| Compound | Symmetry | Functional | Partial DOS of Sr 4d states at E_F per eV and Sr atom | Partial DOS of Ca 3d states at E_F per eV and Ca atom | Partial DOS of Cu 3d states at E_F per eV and Cu atom | Partial DOS of Si 3p states at E_F per eV and Si atom |
|---|---|---|---|---|---|---|
| orthorhombic CaCuSi3Sr | Fmmm, no. 69 | r²SCAN | 0.20 | 0.12 | 0.027 | 0.12 |